DFT results

At the r2SCAN+rVV10 level, the band of the O-H stretch of weakly hydrogen-bonded OH bonded to Si (the higher in wavenumber of 2 such; one mode per cell) at the reacting site after the step O-MoOCl3* + NH3 → O-MoOCl2(NH2)* + HCl (earlier: MoOCl4 binds at O-H and loses Cl as HCl) on hydroxylated (101) face of α-cristobalite SiO$_2$ with 4.9 OH nm⁻² present as single silanols (A$_{cell}$ = 1.6 nm²) (remark: not checked against measurements; the product may have lower forms) shows an IR intensity per cell with the field normal to the surface of 4.0 km/mol.

At the PBEsol ΔSCF on r2SCAN+rVV10 geometries level, a C atom (bonded to O and Co, and to O of the surface) of intact adsorbed CoCp(CO)2 on pristine (-111) facet of m-HfO$_2$ (adsorbed at an areal density of 0.76/nm²) (remark: its lab check passed, but had no case like this; less sure, as electrons probably drifted into a level that the hole pulls down) shows a C 1s binding energy (referenced to the vacuum level of the adsorbate-free surface, calibrated to one measured line) of 292.17 eV.

According to r2SCAN, the vacancy-La pair ($\mathrm{V_{O}}$–$\mathrm{La_{Al}}$) in α-aluminum(III) oxide (charge +2, atom: Al with 5 O at 1.75 to 1.94 Å, 2.2 Å from the defect) has a ground-state Bader charge of Al of 2.46 e and a defect-induced change in the Bader charge on aluminum of -0.05 e.

According to HISS + transition-state theory with r2SCAN prefactors, an O vacancy holding one H in amorphous In-La oxide (In:La = 5:1) (mean over sites) (remark: a learned potential made the glass; not checked against measurements; in r2SCAN it would probably ionise first at some sites) has a log10(rate/s⁻¹) at T = 100 °C, metal-bound H hopping to another metal by the lowest-barrier path, charge +1 of -19.8, a log10(rate/s⁻¹) at T = 250 °C, metal-bound H hopping to another metal by the lowest-barrier path, charge +1 of -10.3 and a log10(rate/s⁻¹) at T = 400 °C, metal-bound H hopping to another metal by the lowest-barrier path, charge +1 of -5.0.

According to transition-state theory on ωB97M-V//r2SCAN+rVV10, the reaction C2H5* + H* → C2H6(g) (recombinative desorption) at two bonded surface atoms (Ga-C2H5 and As-H) on otherwise clean GaAs(111)A (2×2) (lateral cell area of 1.66 nm²) (remark: r2SCAN+rVV10 missed its lab check on barriers; a higher saddle may lie on the way) has a log₁₀ of the first-order rate constant for barrier crossing at 400 °C, in s⁻¹ of 0.8, a log₁₀ of the first-order rate constant for barrier crossing at 550 °C, in s⁻¹ of 3.1 and a log₁₀ of the first-order rate constant for barrier crossing at 700 °C, in s⁻¹ of 4.6.

According to HSE06 at r2SCAN's lattice, Si on In's site next to Si on In's site in bixbyite In2O3 in Ia-3 (charge +2, C1 symmetry) (remark: further local modes may be missing) has a mean Si–O distance over 4 neighbors of the defect Si with the longer nearest-O distance of 1.685 angstrom and an avg. Si–O separation (4 O neighbours, Si of the defect nearer to its closest O) of 1.681 angstrom.

According to r2SCAN, the Mg-B pair ($\mathrm{Mg_{Si}}$–$\mathrm{B_{Si}}$) in 4H-carborundum (4H polytype, charge -1, C1 symmetry, local vibrational mode: the highest of 3, mostly of atoms other than the defect's B, in a phonon gap) (remark: its lab check passed, but had no case like this; the ground state's spin is unsure) has a Δω$_{harm}$ (¹¹B→¹⁰B at defect B) of 3.0 cm⁻¹ and a ¹²C→¹³C isotope shift of the harmonic frequency for one C atom 1.76 Å from the defect's B of -9.0 cm⁻¹.

At the PBEsol level, the Co impurity on the (0001) surface of elemental ruthenium in P6$_3$/mmc (terrace adsorption of atomic Co at the hcp hollow, line density 1/(8.1 Å) parallel to the close-packed B ledge (triangular riser), unreconstructed (01-19) vicinal face, terraces of mean width 10.5 Å bounded alternately by A and B ledges) shows a height relative to the unrelaxed terrace of 1.63 angstrom and a shortest Co-Ru interatomic distance of 2.31 angstrom.

At the PBEsol level, Pt on Zr's site in rock-salt ZrN in Fm-3m (remark: not checked against measurements) shows a ΔE$_f$ at a hydrostatic volume change ΔV/V$_0$ = -1.5% of 103 meV, a ΔE$_f$ at a hydrostatic volume change ΔV/V$_0$ = +1.5% of -109 meV, a ΔE$_f$ at -2% biaxial strain in the (001) plane, lowest-energy defect orientation of 81 meV, a ΔE$_f$ at +2% biaxial strain in the (001) plane, lowest-energy defect orientation of -346 meV, an E$_{form}$(ε = -1%) − E$_{form}$(ε = 0), uniaxial σ ∥ [100], lowest-energy orientation of 15 meV and an E$_{form}$(ε = +1%) − E$_{form}$(ε = 0), uniaxial σ ∥ [100], lowest-energy orientation of -75 meV.

According to r2SCAN with half a core hole, an O atom (of a hydroxyl; neighbours Zn at 1.98 Å (which has 5 O), Zn at 2.05 Å (4 O), In at 2.33 Å (6 O); H at 1.002 Å; 1.0 Å from the defect) at interstitial H (charge +1; as a hydroxyl; nearest metals Zn at 2.2 Å, Zn at 2.4 Å, Zn at 2.5 Å, Ga at 2.5 Å and In at 2.7 Å) in amorphous indium gallium zinc oxide with an atomic ratio of In:Ga:Zn = 1:1:2 (convolved with a 1 eV broadening function, energies calibrated on the observed peak of ZnO) (remark: such values missed their lab check; a learned potential made the glass) has an onset energy of the oxygen K-edge NEXAFS spectrum at the 0.25 Mb level of 533.73 eV, an O K-edge absorption centroid position in the 528–548 eV window of 540.28 eV, a position of the 1st of 2 absorption peaks at the O K edge of 536.8 eV and an energy of the 2nd of 2 peaks in the O K-edge XANES of 540.1 eV.

At the ωB97M-V/SMD//B3LYP-D4 level, the aqueous HO$_2$⁻ etch step that breaks the Si-O bond of the SiO$_2$ model cluster Si(OSiH$_3$)$_3$-OH but not the etchant's O-O bond (microsolvated by 3 extra waters, 1 mol/L etchant, associative route) (remark: this method missed its lab check) shows a Gibbs energy of activation Δ‡G for TS1 measured from the isolated reactants (formation of the Si-O bond, 25 °C) of 24.2 kJ/mol, a ΔG(INT1, adduct) at 25 °C relative to separated reactants of 1.0 kJ/mol, a free energy of the hydrogen-transfer transition state TS2 with respect to the isolated reactants at 25 °C of 41.3 kJ/mol, a second-intermediate free energy referenced to the free reactants (adduct, 25 °C) of 39.6 kJ/mol and a relative Gibbs energy of TS3 (Si-O scission, 25 °C, separated reactants = 0) of 51.1 kJ/mol.

According to r2SCAN, an O atom (bonded to 3 In; to 4 In without the defect; 3.80 Å from the defect) at an O vacancy holding two H (charge +2; as one H on metal and a hydroxyl; the missing O was bonded to 3 In; nearest metals In at 2.0 Å, In at 2.3 Å, In at 2.7 Å, Zn at 2.8 Å and In at 3.5 Å) in a-InZnO (In:Zn = 5:1) (remark: such values missed their lab check; a learned potential made the glass) has a ¹⁷O C_Q of 2.60 MHz and an electric-field-gradient (EFG) asymmetry η of 0.71.

At the LDA + Kubo-Greenwood on PBEsol geometries level, randomly placed Mg atoms on Cu sites in Cu in Fm-3m (5.8 per 100 lattice sites, atoms at rest, averaged over directions) shows a ρ$_0$ of 3.3 uOhm cm and a residual electrical resistivity normalized by defect concentration of 0.57 μΩ cm per % of sites.

At the r2SCAN ΔSCF on r2SCAN+rVV10 geometries level, a Cl atom (bonded to Si, and to Ga of the surface) of intact adsorbed SiMe3Cl on beta-Ga$_2$O$_3$ (010) (clean surface) (adsorbed at an areal density of 0.73/nm²) (remark: not checked against measurements; the surface is metastable, as it has a lower form; at best metastable, as a reacted form is lower) shows a ΔBE(Cl 2p3/2) relative to gas-phase (CH3)3SiCl (Cl bonded to Si) of 0.99 eV, an initial-state part of the Cl 2p3/2 shift (relative to Cl bonded to Si in gaseous SiMe3Cl) of 2.40 eV and a final-state (screening) part of the Cl 2p3/2 shift (relative to Cl bonded to Si in gaseous SiMe3Cl) of -1.41 eV.

According to optB88-vdW//rev-vdW-DF2, AlH3(N(CH3)3) adsorbed on Al-terminated θ-CuAl2(001) precovered with 1.1 iPr-amd per nm² (1.83 nm² cell, iPr-amd: N,N'-diisopropylacetamidinate) (remark: the same calculation in rev-vdW-DF2 missed its lab check on clean surfaces) has an adsorption energy (negative values indicate binding) of -1.46 eV.

At the HSE06 on r2SCAN geometries level, an O atom (bonded to 4 In; 3.44 Å from the defect) at an O vacancy (charge 0; the missing O was bonded to 1 In and 2 Ga; nearest metals In at 1.5 Å, Ga at 1.9 Å, In at 3.2 Å, Ga at 3.2 Å and Ga at 3.4 Å) in amorphous In-Ga oxide (In:Ga = 2:1) (remark: such values missed their lab check; a learned potential made the glass; includes a lasting rearrangement of the glass) shows a ¹⁷O C_Q of 0.85 MHz.